formula; system; method; remark; result
a 4-atom Co cluster on β-Si3N4(10-10) with 4.5 NH2 and 4.5 NH per nm²; lowest form found, unreacted with the surface; HSE06+D3(BJ)//r2SCAN+rVV10; "the same calculation in r2SCAN+rVV10 missed its lab check; an atom lies within the surface"; "binding energy per atom relative to free atoms (positive = bound) 1.92 eV; fragmentation energy into adsorbed clusters of 2 and 2 atoms 1.10 eV"
3-atom Bi cluster on a free-standing MoS2 monolayer with 1/16 of the top-layer S atoms removed; lowest total energy among the structures sampled, no cluster-surface reaction; rev-vdW-DF2; the same calculation in r2SCAN+rVV10 missed its lab check; binding energy per atom relative to free atoms (positive = bound) 2.32 eV